Formula & Space group & Case & Functional & Result \\
\hline
ZrGe3O8 & Pmmm & - & HSE06 & theoretical minimum direct band gap 2.632 eV \\
GePb$_{2}$C$_{2}$Sn & P3m1 & - & LAK & density of electronic states g(E) within roughly 0.2 eV on either side of the Fermi level 0.369 states/eV per atom \\
NaSbTe2 & R-3m & +3.6% uniaxial strain along [0001] & CHGNet 0.3.0 (machine-learned potential) & mean atomic volume 32.4 Å^3/atom \\
Al$_{2}$CoO$_{4}$ & Fd$\bar{3}$m & -2.4% [110] uniaxial strain & PET-OMat-S (machine-learned potential) & mean atomic volume 9.7 Å^3/atom \\
Sr2PbSnO6 & C2/m & - & GW (G0W0 from PBE) & theoretical minimum direct band gap 1.622 eV \\
wurtzite SiGe & - & - & r2SCAN & relative energy vs. the I$\bar{4}$m2 polymorph 20.31 meV atom⁻¹ \\
V$_{2}$SnMgO$_{8}$ & Amm2 & - & LDA & harmonic mean of the directional hole effective masses 1.263 mₑ \\
GaTa$_{3}$ & Cmmm & at the lattice parameters of V$_{3}$Ga & r2SCAN & mean nearest-neighbor separation 2.560 angstrom; average distance from the Ta site to its 14 nearest neighbors 2.803 angstrom \\